DFT results

Calculations on the reaction Hf* + 4 F* + 2 C2H6(g) → Hf vacancy + HfF2(C2H5)2(g) + 2 HF(g) at a top Hf atom (originally bonded to 6 F) on (100) HfF4 (1.52 nm² cell) with ωB97M-V//r2SCAN+rVV10 (remark: r2SCAN+rVV10 missed its lab check on which materials etch) yield an overall reaction energy, normalised to the number of atoms removed of 8.43 eV.
With r2SCAN+rVV10, we obtain for the reaction Al* + 3 F* + 2 CH4(g) → Al vacancy + AlF(CH3)2(g) + 2 HF(g) at a top Al atom (originally bonded to 5 F) on α-AlF3(01-12) at its fivefold-coordinated site (1.92 nm² cell) (remark: this method missed its lab check on which materials etch) an overall reaction energy, normalised to the number of atoms removed of 9.50 eV.
Calculations on the reaction Al* + 3 HCl(g) + TMEDA(g) → Al vacancy holding 3 H + AlCl3(TMEDA)(g) (TMEDA = tetramethylethylenediamine) at a top Al atom (originally bonded to 3 O) on Al2O3(0001) (α phase, bare surface) (1.37 nm² cell) with ωB97M-V//r2SCAN+rVV10 (remark: not checked against measurements) yield an overall reaction energy, normalised to the number of atoms removed of -3.19 eV.
With ωB97M-V//r2SCAN+rVV10, we obtain for the reaction Hf* + 4 F* + CH3CN(g) → Hf vacancy + HfF4(CH3CN)(g) at a top Hf atom (originally bonded to already come out onto the surface, 6.3 Å from its site, and has 6 F) on HfO2(-111) (monoclinic, fluorinated surface, 18.3 F/nm²) (in a rebuilt form of the surface, 1.31 nm² cell) (remark: not checked against measurements; the surface has many rebuilt forms, and lower ones may exist; the surface is metastable, as it has a lower form) an overall reaction energy, normalised to the number of atoms removed of 2.12 eV.